First-principles data

| Formula | System | Method | Remark | Result |
|---|---|---|---|---|
| the gas-phase reaction Al(CH2CHCH2)Cl2 → Al(CH2CHCH2)Cl + Cl | - | ωB97M(2)//PBE0-D3(BJ) | not checked against measurements | reaction enthalpy ΔrH at T = 298 K 483.5 kJ mol⁻¹ |
| amorphous SiO2 with 4.1×10¹⁴ OH/cm² | HfCl4 adsorbed on a full inhibitor layer of benzotriazole (bound by benzotriazole + OH* → C6H4N3* + H2O; 2.1 per nm²), 1.45 nm² cell, gas at 10 Pa | transition-state theory on HSE06-D3(BJ)//r²SCAN+rVV10 | not checked against measurements; one patch of a glass that a learned potential made; the slab has a lower form; with estimated vibrations | log10 of the equilibrium fractional coverage of the molecular (non-dissociated) precursor state at 250 °C, ignoring its reactions -1.8 |